Calculated properties

r²SCAN gives ordered Sr0.5Ca0.5IrSi in P4mm an electrons per atom (filled shells, Ir 5d) of 8.2, a band centre from the Fermi level (filled shells, Ir 5d) of -3.54 eV, an electrons per atom (filled shells, Si 3p) of 3.2 and a band centre from the Fermi level (filled shells, Si 3p) of -3.60 eV.